First-principles data

At the DFT (r2SCAN) level, YCuGa (Imm2) shows a net spin moment of 0.0 μB/atom.
At the r²SCANh level, CdAlPS (I212121) shows a net spin moment of 0.0 μB/atom.
At the r²SCAN+U level, Tl2MnO3 (P1) shows a net spin moment of 0.0 μB/atom.
According to r²SCAN+rVV10, RbRaZn₂Sb₄ (P4mm) has a net spin moment of 0.0 μB/atom.
According to DFT (r2SCAN), Bi₂ThO₃F₄ (P6₃/mmc) has a net spin moment of 0.0 μB/atom.
At the DFT (r2SCAN) level, GdRhZn2 (I4/mmm) shows a net spin moment of 0.0 μB/atom.
At the DFT (r2SCAN) level, InCr₅S₈ (Cm) shows a net spin moment of 0.0 μB/atom.
According to DFT-PBE, inverse perovskite Ti₃InN has a net spin moment of 0.0 μB/atom.